[r2SCAN on HSE06 geometries] diamond cubic Si (Fd-3m), Sn on Si's site next to interstitial C, charge +1, spin 1/2, about Cs symmetry, nucleus: Si with 1 C at 1.82 Å and 3 Si at 2.34 to 2.40 Å, 1.82 Å from the atom with the most spin (remark: sensitive to the k-mesh; rough, as it's sensitive to the k-mesh; the isotropic part lacks core polarization): isotropic hyperfine interaction with the ²⁹Si nucleus = 25.6 MHz, ²⁹Si anisotropic hyperfine parameter b (with A∥ = a + 2b) = -1.16 MHz
[DD-PBE0 on HSE06 geometries] β-Si₃N₄ (P6₃/m, no. 176), Fe at an interstitial site (Feᵢ), charge +2, spin 2, about Ci symmetry, nucleus: Si with 4 N at 1.70 to 1.77 Å, 2.84 Å from the atom with the most spin, mean of 2 alike (remark: the isotropic part lacks core polarization): isotropic hyperfine interaction with the ²⁹Si nucleus = -0.12 MHz, ²⁹Si anisotropic hyperfine parameter b (with A∥ = a + 2b) = -0.64 MHz
[r2SCAN on HSE06 geometries] 4H-SiC, As–N defect pair (As_Si–N_C), 4H polytype, charge +1, spin 1/2, on the hexagonal site of C and the quasi-cubic site of Si, about Cs symmetry, nucleus: Si with 4 C at 1.88 Å, 3.03 Å from the atom with the most spin (remark: the isotropic part lacks core polarization): isotropic hyperfine interaction with the ²⁹Si nucleus = -19.1 MHz, ²⁹Si anisotropic hyperfine parameter b (with A∥ = a + 2b) = -1.97 MHz